DFT results

Crystal	Theory	d(N–H) of the broken bond in the product [Å]	Product Mayer bond order for the broken nitrogen–hydrogen bond	r_W–N (new bond, product geometry) [Å]	Mayer bond index for the W-N bond formed in the product	r_W–H (new bond, product geometry) [Å]	Mayer bond index for the W-H bond formed in the product
gas-phase oxidative addition WCp2 + NH3 → WH(NH2)Cp2	ωB97X-D3(BJ)	2.41	0.00	2.06	1.05	1.70	0.89